Simulation summary

We ran DFT (r2SCAN) on SrCu₄Au₃O₁₂ [Im3̄] and found that its volume is 10.5 Å3/atom.
We ran r2SCAN+rVV10 on Tl3Bi2CrTe6 [C2/m] and found that its volume is 32.6 Å3/atom.
When Mg₅InGa₆ [Immm] is calculated with DFT (r2SCAN), the volume is 19.0 Å3/atom.
When C₂₀H₁₀F₆ [C2/c] is calculated with r2SCAN+rVV10, the volume is 10.1 Å3/atom.